## non-crystalline SiO₂ with free OH at an areal density of 1.4 nm⁻², etch step (*O)3Si(OH) + HF(g) + HF(g) → (*O)2SiF(OH) + *OH + HF(g) (HF breaking the Si-O back bond, with a second HF as the proton's relay), four-coordinate Si site, Si-O = 1.62/1.63/1.65/1.66 Å in the initial state, 1.66 Å bond dissociates, 1.45 nm² periodic cell
HSE06-D3(BJ)//r²SCAN+rVV10 with a ωB97M-V cluster correction results
remark: r2SCAN+rVV10 missed its lab check on barriers; a higher saddle may lie on the way; one patch of a glass that a learned potential made; one site of one small amorphous model; the barrier may be largely the molecule's release from another site; the surface is metastable, as it has a lower form
ΔE‡ relative to the adsorbed reactants: 1.17 eV

## amorphous-phase InGaZnO₄, reaction Zn-O + NH3 → Zn-NH2 + H-O of one molecule with one Zn-O bond, at one 1.95 Å bond picked for a low transition state and for a low product, with the attacked Zn bonded to 4 O, and the leaving O to 2 Zn, 1 Ga and 1 In at angles of 90°, 104° and 157° to the bond
PBE0-D3(BJ) on r²SCAN+rVV10 geometries results
remark: barely checked against measurements; a learned potential made the glass; other bonds change too; probably about 0.2 eV too low, to judge by coupled cluster on molecules; the search is unsure in glasses with a metal; includes the molecule's move from another atom, where it may react more easily; the attacked bond doesn't fully break; a higher saddle may lie on the way
reaction barrier measured from the molecule's most stable state beside the bond: 0.91 eV

## bare Ge(100)-p(2×2), buckled-dimer reconstruction, reaction SiH2Cl2 → SiH2Cl* + Cl* (dissociative adsorption), in-plane supercell area 1.28 nm²
rev-vdW-DF2//r²SCAN+rVV10 results
remark: r2SCAN+rVV10 missed its lab check on barriers; a barrierless path may exist
forward reaction barrier from the adsorbed state: 0.30 eV
ETS relative to separated reactants: -0.09 eV
reverse barrier: 1.05 eV
effective energy barrier (largest climb from any state to any later state on the path): 0.30 eV

## (0001)-oriented β-Si₃N₄ with a mixed surface termination of F (6.0 per nm²) and NH (6.0 per nm²), ligand transfer F* + Hhfac → hfac* + HF, which hands hfac to a top Si atom (originally bonded to 3 N and 1 F), 1.50 nm² slab cell
RPBE//r²SCAN+rVV10 results
remark: r2SCAN+rVV10 missed its lab check on barriers
intrinsic barrier from the adsorbed state: 2.61 eV
transition state energy with respect to the separated reactants: 2.93 eV
reverse barrier height referenced to the adsorbed products: 1.27 eV
overall activation barrier including product desorption (maximum energy increase from any state to a subsequent one): 2.93 eV

## Si(111) with one H on each top Si atom, etch step Cl2(g) → Cl (on a further Si) + Cl (on its neighbour Si), with the surface's Si-Si and Si-Si parted, and Si-H formed (the first reaction of Cl2 near the Si-Si back bond of (*Si)3SiH), 1.15 nm² slab cell
RPBE//r²SCAN+rVV10 results
remark: r2SCAN+rVV10 missed its lab check on barriers; another bond may react more easily
intrinsic barrier from the adsorbed state: 0.62 eV
transition state energy with respect to the separated reactants: 0.76 eV
reverse barrier: 1.16 eV
overall activation barrier (maximum energy increase from any state to a subsequent one): 0.76 eV

## Si₀.₅Ge₀.₅(100)-(2×1), with one Cl on each dimer atom, etch step H(g) → H (on its neighbour Si), with the surface's Si-Si parted (the first reaction of H• near the Si-Si back bond of (*Ge)(*GeCl)(*Si)SiCl), 1.22 nm² slab cell
HSE06-D3(BJ)//r²SCAN+rVV10 with a ωB97M-V cluster correction results
remark: r2SCAN+rVV10 missed its lab check on barriers; a lower path may exist; another bond may react more easily; one random arrangement of the alloy; semilocal DFT tends to lower or remove radicals' barriers; the saddle may be that of another motion
intrinsic barrier from the adsorbed state: 0.08 eV
transition state energy with respect to the separated reactants: 0.06 eV
reverse barrier: 1.02 eV
overall activation barrier (maximum energy increase from any state to a subsequent one): 0.08 eV

## otherwise clean Ge(001) 2×1 surface with one substitutional Ga atom dimerised with the first atom, reaction Cl* + H* → HCl(g) (recombinative desorption) at neighbouring atoms of two dimers in one row (Ge-Cl and Ge-H), in-plane supercell area 2.56 nm²
rev-vdW-DF2//r²SCAN+rVV10 results
remark: r2SCAN+rVV10 missed its lab check on barriers; the saddle may be that of another motion
reaction barrier: 1.55 eV
Eb,rev referenced to the adsorbed products: 0.08 eV

## adsorbate-free GaAs(110), etch step *GaF2 + HF(g) → *GaF2-F + H (on 1 As), where F is shared with Ga (HF splitting its H-F bond; once the site has reacted with 2 HF), A_cell = 1.35 nm²
HSE06-D3(BJ)//r²SCAN+rVV10 results
remark: not checked against measurements; a barrierless path may exist; the molecule first splits at other atoms
ΔE‡ from an intermediate: 0.55 eV
TS energy relative to isolated reactants: -0.31 eV
reverse activation barrier measured from an intermediate state: 0.61 eV

## hydroxylated α-Al₂O₃(0001) surface (15.3 bridging OH nm⁻²), reaction O-H* + Cu(dmap)2 → O-Cu(dmap)* + Hdmap (first ligand exchange; dmap = 1-dimethylamino-2-propoxo), in-plane supercell area 1.37 nm²
r²SCAN+rVV10 results
remark: this method missed its lab check on barriers; a higher saddle may lie on the way
forward reaction barrier from the adsorbed state: 1.11 eV
ETS relative to separated reactants: -0.58 eV
Eb,rev referenced to the adsorbed products: 0.09 eV
effective energy barrier including the desorption step (largest climb from any state to any later state): 1.86 eV